Simulation summary

With r2SCAN+SOC, we obtain for RaSe3 (space group P-421m) a r2SCAN gap with SOC of 1.28 eV.

With r2SCAN+SOC, we obtain for Ag₄SiSe₄ (space group Cm, no. 8) a r2SCAN gap with SOC of 0.50 eV.

Calculations on chalcopyrite CdSiSb₂ with r2SCAN+SOC yield a r2SCAN gap with SOC of 0.51 eV.

With r2SCAN+SOC, we obtain for NaLiPo (space group P4/nmm) a r2SCAN gap with SOC of 1.22 eV.

With r2SCAN+SOC, we obtain for Pb2GeF8 (space group C2/m) a r2SCAN gap with SOC of 4.85 eV.

Calculations on Ba₃Ti₄Nb₄O₂₁ (space group C2/c, no. 15) with r2SCAN+SOC yield a r2SCAN gap with SOC of 2.53 eV.

With r2SCAN+SOC, we obtain for Rb₂LiCuH₄ (space group Fddd, no. 70) a r2SCAN gap with SOC of 2.44 eV.

Calculations on UO₂(SeO₄) (space group P2₁/c, no. 14) with r2SCAN+SOC yield a r2SCAN gap with SOC of 2.21 eV.